| Compound | Space group | Case | Method | Calculated largest E_g near the Fermi energy [eV] | Calculated gap between the highest occupied and lowest unoccupied levels [eV] | experimental value |
|---|---|---|---|---|---|---|
| GaAl6P7 | Cm, no. 8 | - | HSE06 | 2.219 | 2.219 | - |
| rock-salt PbTe | Fm-3m | Bi substituting for Te, 1 in 16 | rev-vdW-DF2 | 0.535 | 0.000 | undoped PbTe (rock salt, Fm-3m): band gap = 0.31 eV (300 K) |
| Pb3ZrTi2O9 | Pm, no. 6 | - | PBE0 | 4.052 | 4.052 | - |
| Be3ZnO3Se | Pm | neutral Zn interstitial, 32-atom cell | HSE06@PBE | 2.347 | 2.347 | - |